Simulation summary

formula, symmetry, method, mean electron effective mass [m_e]
Sr2PaScAs4, P2/m, r2SCAN+rVV10, 0.45
Ca4Mn2O7, Cmce, r2SCAN+U, 26.00
CsPb2F5, I4/mmm, r2SCAN+rVV10, 0.43
RaSiH6, R-3m, r2SCAN, 0.33